Simulation summary

trigonal Na5AgTe3 (space group P3m1) by DFT (PBEsol) → ρ 3.76 g cm⁻³
hexagonal CsNb9S18 (space group P-6m2) by r2SCAN meta-GGA → volume 28.8 A^3/atom
tetragonal Ag2HgI4 (space group P-4m2) by r2SCAN+rVV10 → net magnetization 0.00 μ_B/atom
monoclinic Ba6B14O27 (space group C2) by r2SCAN meta-GGA → E_f -2.84 eV atom⁻¹